DFT results

rhombohedral calcium nickel selenide (Ca4NiSe5) [R-3m]
functional: PBEsol
remark: doubtful
hole mass (harmonic mean over directions): 0.698 m_e

rhombohedral Hf4NbCN4 [R3m]
functional: BEEF-vdW
density of states within about 0.2 eV of the Fermi level: 0.316 states/eV per atom

tetragonal intermetallic Cr8Co [I4/mmm]
functional: MACE-MPA-0 (machine-learned potential)
bulk modulus: 177 GPa

tetragonal sodium silver gallium telluride (NaAgGa2Te4) [I-42m]
functional: HSE12s
calculated band gap: 0.92 eV

hcp Al [P63/mmc], -0.8% uniaxial strain along [0001]
functional: HSE06
density of states within about 0.2 eV of the Fermi level: 0.363 states/eV per atom
mean Fermi velocity: 16.96 10⁵ m/s

orthorhombic intermetallic Ca2Fe2Cu [Immm]
functional: SevenNet-l3i5 (machine-learned potential)
remark: not the ground state; doubtful: it relaxed to a cell whose proportions differ from the given one's by over 8%
shear modulus (Hill average): 29.91 GPa
Young's modulus (Hill average): 73.01 GPa
Poisson's ratio (Hill average): 0.221
longitudinal speed of sound in a polycrystal: 4.500 km/s
transverse speed of sound in a polycrystal: 2.694 km/s
elastic Debye temperature: 323.8 K

tetragonal intermetallic MgMnSn [P4/nmm], ferromagnetic (001) sheets with alternating magnetization
functional: PBEsol
lattice constant a: 4.089 Å
lattice constant c: 6.674 Å
density: 5.892 g/cm³
mean distance to the nearest neighbour: 2.734 Å

HfTaZr2Ge2 [P4mm]
functional: HSE06
formation energy: -0.47 eV per atom